B3LYP-D4/C-PCM with no outer waters run on [MoO(NH₂OH)(OH)₃] (solvent: water), distorted square pyramidal, doublet, ligand bound by 1 O on N, protonated at amine N; ligand, in any protonation state: hydroxylamine finished: bond length from Mo to the ligand's O on N = 2.054 Å, bond length from Mo to oxo = 1.697 Å, shortest bond length from Mo to hydroxide = 1.953 Å, longest bond length from Mo to hydroxide = 1.970 Å
B3LYP-D4/C-PCM with no outer waters run on [Mo(NH₂OH)(H₂O)₅]3+ cation in aqueous media, octahedral, quartet, ligand bound by 1 O on N, protonated at amine N; ligand, in any protonation state: hydroxylamine finished: bond length from Mo to the ligand's O on N = 2.045 Å, shortest bond length from Mo to water = 2.145 Å, longest bond length from Mo to water = 2.176 Å